PET-MAD-S 1.6+D3(BJ) (machine-learned potential) run on ordered W₀.₅Mo₀.₅Se₂ (space group #187), -1% biaxial strain in the (0001) plane finished: volume = 20.4 Å³/atom
LAK run on TiSnF₈ (titanium tin fluoride), nanosheet finished: electron affinity = 6.81 eV
GGA-PBEsol run on rocksalt LiI finished: lattice constant a = 5.901 Å, density = 4.327 g/cm³, mean distance to the nearest neighbour = 2.950 Å [experiment: a = 6 Å (rock salt, X-ray diffraction), density 4.08 g/cm³ (cubic)]
SevenNet-l3i5+D3(BJ) (machine-learned potential) run on K₂MnF₄ (potassium manganese fluoride) (space group #139), +1.5% uniaxial strain along [110] finished: volume = 17.0 Å³/atom
GGA-PBE run on Li₂PtF₆ (lithium platinum fluoride) (space group #136), +1% biaxial strain in the (001) plane finished: energy relative to the unstrained cell = 0.689 meV/atom, mean in-plane stress, positive in tension = 0.952 GPa
optB88-vdW run on Al₂NP (space group #187) finished: hole mass (harmonic mean over directions) = 1.305 m_e
GGA-PBE run on intermetallic La₉Y₂Fe₄In₉ (space group #65) finished: formation energy = -0.32 eV/atom
r2SCAN+rVV10 run on GaTe (gallium telluride), nanosheet, -1% biaxial strain in its plane finished: hole mass (harmonic mean over directions) = 2.104 m_e
GGA-PBEsol run on Bi₃Sb₂Te₅ (space group #166), +2% uniaxial strain along [0001] finished: mean transverse strain = -0.600 %
PET-OMAD-S (machine-learned potential) run on Ti₂NbN₃ (titanium niobium nitride) (space group #139) finished: lowest optical phonon at the zone centre (negative if imaginary) = -110.8 cm⁻¹
MACE-MPA-0 (machine-learned potential) run on HfVH3 (space group Cmcm) finished: shear modulus (Hill average) = 28.82 GPa, Young's modulus (Hill average) = 80.86 GPa
PET-OMat-S (machine-learned potential) run on RuV₄TaO₁₂ (ruthenium vanadium tantalum oxide) (space group #65) finished: shear modulus (Hill average) = 96.90 GPa, Young's modulus (Hill average) = 250.6 GPa, Poisson's ratio (Hill average) = 0.293, longitudinal speed of sound in a polycrystal = 7.562 km/s, transverse speed of sound in a polycrystal = 4.090 km/s, elastic Debye temperature = 614.9 K